- amorphous GeSe2, one N2 molecule, at one cell's bottleneck, centred 2.4 Å from the nearest atom of the undisturbed glass, closest contact N to Se 2.90 Å, at the transition state: r2SCAN+rVV10 (remark: a learned potential made the glass; the top is approximate, as no saddle converged) rigid-host harmonic ω$_{max}$ of the guest 2450 cm^-1, 2nd highest harmonic vibrational wavenumber of the guest in the rigid glass 220 cm^-1, 3rd highest harmonic frequency of the guest (host atoms fixed) 170 cm^-1, 4th highest harmonic normal-mode frequency of the gas species with the glass network fixed 150 cm^-1, 5th highest harmonic normal-mode frequency of the gas species with the glass network fixed 120 cm^-1
- a-CaMgSi$_{2}$O$_{6}$, one He atom, lowest-energy interstitial site of one cell, centre 2.6 Å from the nearest pristine host atom, shortest contact with the host He···O 2.65 Å, static configuration: r2SCAN+rVV10 (remark: a learned potential made the glass) rigid-host harmonic ω$_{max}$ of the guest 240 cm^-1, 2nd highest harmonic vibrational wavenumber of the guest in the rigid glass 140 cm^-1, 3rd highest harmonic frequency of the guest (host atoms fixed) 130 cm^-1
- a-Sc$_{2}$O$_{3}$, one He atom, at one cell's bottleneck, in a ring of 4 Sc and 4 O atoms, centred 1.5 Å from the nearest atom of the undisturbed glass, closest contact He to O 2.04 Å, at the transition state: r2SCAN+rVV10 (remark: a learned potential made the glass) rigid-host harmonic ω$_{max}$ of the guest 760 cm^-1, 2nd highest harmonic vibrational wavenumber of the guest in the rigid glass 550 cm^-1
- a-Na$_{2}$Si$_{2}$O$_{5}$, one triplet O2 molecule, saddle-point configuration at the limiting constriction of one cell, centered 0.59 Å from the nearest atom of the unperturbed glass matrix, minimum contact distance 2.21 Å (O to O): r2SCAN+rVV10 (remark: a learned potential made the glass; bonds of the glass change; the search can miss sites where the gas takes an electron or reacts; a lower path may be missing) rigid-host harmonic ω$_{max}$ of the guest 1430 cm^-1, 2nd highest harmonic vibrational wavenumber of the guest in the rigid glass 310 cm^-1, 3rd highest harmonic frequency of the guest (host atoms fixed) 240 cm^-1, 4th highest harmonic normal-mode frequency of the gas species with the glass network fixed 210 cm^-1, 5th highest harmonic normal-mode frequency of the gas species with the glass network fixed 130 cm^-1
- amorphous TiO2, one H2O molecule, at one cell's bottleneck, in a ring of 7 Ti and 7 O atoms, centred 1.6 Å from the nearest atom of the undisturbed glass, closest contact H to O 1.48 Å, at the transition state: r2SCAN+rVV10 (remark: a learned potential made the glass; bonds of the glass change; for the intact gas, which may also react with the glass; a lower path may be missing) 7th highest harmonic normal-mode frequency of the gas species with the glass network fixed 560 cm^-1, 8th highest harmonic normal-mode frequency of the gas species with the glass network fixed 370 cm^-1